{"formula": "ErCo2P", "sg": "Pnma", "xc": "DFT-PBE", "formation energy [eV per atom]": -0.74}
{"formula": "Ag3Cu3Sn2", "sg": "Pmm2", "xc": "DFT-PBEsol", "near-Fermi-level density of states (DOS, window half-width ≈ 0.2 eV) [states/eV per atom]": 0.264}